DFT results

HISS gives EuGaF5 in P21, #4 a calculated band gap by HISS of 3.77 eV and a calculated excess of the least direct gap over the band gap by HISS of 0.00 eV.

HISS gives Cu2Zn2Al4Te9 in P1, #1 a calculated band gap by HISS of 2.54 eV and a calculated excess of the least direct gap over the band gap by HISS of 0.14 eV.

Measurements on LiF (Fm-3m) find a band gap of 14.0 eV. HISS predicts that B1 lithium fluoride has a calculated band gap by HISS of 13.00 eV and a calculated excess of the least direct gap over the band gap by HISS of 0.00 eV.

HISS predicts that mixed-valence perovskite CsAuCl3 has a calculated band gap by HISS of 1.25 eV and a calculated excess of the least direct gap over the band gap by HISS of 0.04 eV.

HISS predicts that Ni2P2O7 in P-31m has a calculated band gap by HISS of 6.66 eV and a calculated excess of the least direct gap over the band gap by HISS of 0.05 eV.

HISS predicts that RbCuS in P63/mmc, #194 has a calculated band gap by HISS of 2.04 eV and a calculated excess of the least direct gap over the band gap by HISS of 0.00 eV.

HISS predicts that Y2Te3 (yttrium(III) telluride) in C2/m, #12 has a calculated band gap by HISS of 0.49 eV and a calculated excess of the least direct gap over the band gap by HISS of 0.00 eV.

HISS predicts that Ta2RhIrSn2 in F-43m, #216 has a calculated band gap by HISS of 1.83 eV and a calculated excess of the least direct gap over the band gap by HISS of 0.00 eV.